Computed values

gas-phase ligand-exchange reaction RuF5 + Al(CH3)2Cl → RuClF4 + Al(CH3)2F | r²SCAN-D4 on a saddle from the learned potential OrbMol-v2 (remark: not checked against measurements; DFT didn't confirm this saddle) | transition-state electronic energy relative to the separated reactants (quartet path, step 2 of 2): -162.5 kJ/mol
gas-phase ligand-exchange reaction PtF6 + In(CH3)3 → Pt(CH3)F5 + In(CH3)2F | ωB97M-V on a saddle from the learned potential OrbMol-v2 (remark: not checked against measurements; DFT didn't confirm this saddle; strong spin-orbit coupling is left out) | relative electronic energy of the TS of elementary step 1 of 2, triplet path, referenced to infinitely separated reactants: -337.3 kJ mol⁻¹
the gas-phase oxidative addition Ir(EtCp)(CO) + Si2H6 → Ir(EtCp)(SiH3)2(CO) | ωB97M-V on a saddle from the learned potential OrbMol-v2 (remark: not checked against measurements; DFT didn't confirm this saddle; strong spin-orbit coupling is left out) | relative electronic energy of the TS, triplet path, referenced to infinitely separated reactants: -15.8 kJ mol⁻¹
oxidative addition reaction CoCl2 + CH3OH → CoH(CH3O)Cl2 in the gas phase | r²SCAN-D4 on a saddle from the learned potential OrbMol-v2 (remark: not checked against measurements; DFT didn't confirm this saddle) | transition-state electronic energy relative to the separated reactants (quartet path): 130.1 kJ/mol